Simulation summary

PBEsol on HSE06 geometries gives a Ni dopant on a Hf site in monoclinic HfO$_{2}$ (charge -1, spin 1/2, about C1 symmetry, nucleus: Hf with 7 O at 2.04 to 2.25 Å, 3.78 Å from the atom with the most spin) (remark: hardly checked against measurements for such a metal; the ground state is unsure; the isotropic part lacks core polarization) an A$_{iso}$(¹⁷⁷Hf) of -0.72 MHz and a ¹⁷⁷Hf dipolar HFC A$_{dip}$ (A∥ = A$_{iso}$ + 2A_dip) of -0.31 MHz.